DFT results

hydroxylated (101) face of α-cristobalite SiO2 with 4.9 OH nm⁻² present as single silanols, band of the Si-O stretch of OH bonded to Hf and Si (one mode per cell) at the reacting site after the step O-HfCl3* + tBuOH → O-HfCl2(OtBu)* + HCl (earlier: HfCl4 binds at O-H and loses Cl as HCl), 1.6 nm² surface cell | PBEsol (remark: not checked against measurements; the product may have lower forms) | IR band intensity per simulation cell (electric field along the surface normal): 48 km/mol